Computed values

the reaction MoO2F2(g) + H2O(g) → Mo(s) + 3/2 O2(g) + 2 HF(g)
functional: ωB97M-V with measured sublimation enthalpies
remark: this method missed its lab check
enthalpy of reaction at 298 K: 6.25 eV

reaction Ru(CH2CHCHCH2)(CO)3(g) + 4 (CH3)2NNH2(g) → Ru(s) + 4 CH3NCH2(g) + 4 HCN(g) + 3 CO(g) + 7 H2(g)
functional: ωB97M(2) with measured sublimation enthalpies
remark: the same calculation in ωB97M-V missed its lab check
enthalpy of reaction at 298 K: 6.84 eV